First-principles data

Compound  Case  Theory  Remark  Result
[WO(C<sub>4</sub>H<sub>4</sub>O<sub>6</sub>)(OH)(H<sub>2</sub>O)] in water  distorted square pyramidal, doublet, ligand bound by 1 alcohol O and 1 carboxyl O, protonated at alcohol O and carboxyl O; ligand, in any protonation state: L-tartrate  ωB97M-V/SMD//B3LYP-D4 with no outer waters  -  spin population on W 0.95
Mo/o-HfO<sub>2</sub>/Mo stack in short circuit ((001)-oriented Pca2_1 film, (110)-oriented metal)  single-domain ferroelectric 10 cation planes thick, misfit taken up by straining bcc Mo, abrupt interfaces, taking P = 0 for cubic fluorite  RPBE on r2SCAN+rVV10 geometries  the same calculation in r2SCAN+rVV10 missed its lab check; includes any change in the interface's bonding  change in the electron barrier on polarization switching (pointing away from the electrode minus toward it) -0.42 eV